Simulation summary

| crystal | space group | case | functional | density of states within about 0.2 eV of the Fermi level [states/eV per atom] |
|---|---|---|---|---|
| Ba2Zn2SiSn | P-6m2 | (11-20) surface, 6.7 Å film | DFT (PBEsol) | 0.672 |